Computed values

We ran AFQMC on cohesion (with the RPA's size correction) on Li$_3$Ca$_2$SbO$_6$ (space group C2/m, No. 12) and found that its AFQMC atomization energy per atom is 4.74 eV atom⁻¹ and its proportion of the cohesion energy arising from correlation effects is 39 %.